First-principles data

Ti$_3$S$_4$ in C2/m, No. 12 | r²SCAN | closest Ti–S contact distance 2.42 angstrom
Ni$_3$Hf$_2$Sc in P4/mmm, No. 123 | r²SCAN | closest Hf–Ni contact distance 2.64 angstrom | closest Sc–Ni contact distance 2.85 angstrom
NpCdK$_2$S$_4$ in P2/m, No. 10 | r2SCAN+rVV10 | closest Np–S contact distance 2.69 angstrom | closest Cd–S contact distance 2.74 angstrom | closest K–S contact distance 3.09 angstrom
Ga$_2$Au$_3$Y$_2$ in C2/m, No. 12 | r²SCAN | closest Au–Ga contact distance 2.64 angstrom | closest Y–Ga contact distance 2.97 angstrom
Ir$_2$MgSi$_2$ in I4/mmm, No. 139 | r²SCAN | d$_{NN}$(Si–Si) 2.32 angstrom | closest Ir–Si contact distance 2.37 angstrom | closest Mg–Si contact distance 3.10 angstrom
CuBa$_2$ in I4/mmm, No. 139 | r2SCAN+rVV10 | closest Ba–Cu contact distance 3.35 angstrom
GaInAu$_2$Ca in P4/nmm, No. 129 | r²SCAN | closest Au–Ga contact distance 2.59 angstrom | closest Au–In contact distance 2.67 angstrom | closest Ca–Au contact distance 3.39 angstrom
Ga$_8$FeSc$_2$ in P4/mmm, No. 123 | r²SCAN | closest Fe–Ga contact distance 2.44 angstrom | d$_{NN}$(Ga–Ga) 2.65 angstrom | closest Sc–Ga contact distance 2.88 angstrom
Ga$_2$Ag$_9$Mg in P4/mmm, No. 123 | r²SCAN | d$_{NN}$(Ag–Ag) 2.87 angstrom | closest Ag–Ga contact distance 2.87 angstrom | closest Mg–Ag contact distance 2.90 angstrom
MgBaSiSe$_4$ in P2$_1$/m, No. 11 | r2SCAN+rVV10 | closest Si–Se contact distance 2.24 angstrom | closest Mg–Se contact distance 2.57 angstrom | closest Ba–Se contact distance 3.31 angstrom
Fe$_4$Cs$_7$F$_{15}$ in P2$_1$/c, No. 14 | r2SCAN+U | closest Fe–F contact distance 1.96 angstrom | closest Cs–F contact distance 2.92 angstrom
Pd$_5$SrAs$_2$ in Immm, No. 71 | r²SCAN | closest Pd–As contact distance 2.40 angstrom | closest Sr–As contact distance 3.22 angstrom
CrLi$_3$H$_7$ in Cm, No. 8 | r²SCAN | closest Cr–H contact distance 1.63 angstrom | closest Li–H contact distance 1.83 angstrom
Zr3MnRu2 in P4/mmm | r²SCAN | closest Zr–Ru contact distance 2.82 angstrom | closest Zr–Mn contact distance 2.86 angstrom
GaAu$_3$Ca$_2$ in Fmmm, No. 69 | r²SCAN | closest Au–Ga contact distance 2.54 angstrom | closest Ca–Au contact distance 3.16 angstrom
Ta2Rh3Pt3 in Pmmm | r²SCAN | closest Ta–Rh contact distance 2.72 angstrom | closest Rh–Pt contact distance 2.74 angstrom | d$_{NN}$(Pt–Pt) 2.76 angstrom
Ca$_2$SrI$_6$ in C2/m, No. 12 | r2SCAN+rVV10 | closest Ca–I contact distance 3.13 angstrom | closest Sr–I contact distance 3.25 angstrom
K2PbCeS4 in P2/m | r2SCAN+rVV10 | closest Ce–S contact distance 2.70 angstrom | closest Pb–S contact distance 2.94 angstrom | closest K–S contact distance 3.11 angstrom
HgAgCsSe$_2$ in Cmme, No. 67 | r2SCAN+rVV10 | closest Ag–Se contact distance 2.47 angstrom | closest Hg–Se contact distance 2.73 angstrom | closest Cs–Se contact distance 3.67 angstrom
Pm$_2$CeCs$_3$S$_6$ in C2/m, No. 12 | r2SCAN+rVV10 | closest Pm–S contact distance 2.85 angstrom | closest Ce–S contact distance 2.87 angstrom | closest Cs–S contact distance 3.48 angstrom
Pb$_3$TeO$_4$I$_2$ in Amm2, No. 38 | r²SCAN | closest Te–O contact distance 2.01 angstrom | closest Pb–O contact distance 2.43 angstrom | closest Pb–I contact distance 3.49 angstrom
SnAgK$_2$Br$_6$ in I4/m, No. 87 | r2SCAN+rVV10 | closest Ag–Br contact distance 2.75 angstrom | closest Sn–Br contact distance 2.77 angstrom | closest K–Br contact distance 3.42 angstrom
Cu3Al in R-3m | r²SCAN | closest Cu–Al contact distance 2.50 angstrom | d$_{NN}$(Cu–Cu) 2.50 angstrom
NbAc$_2$LiO$_6$ in P2$_1$/c, No. 14 | r²SCAN | closest Nb–O contact distance 1.99 angstrom | closest Li–O contact distance 2.15 angstrom | closest Ac–O contact distance 2.51 angstrom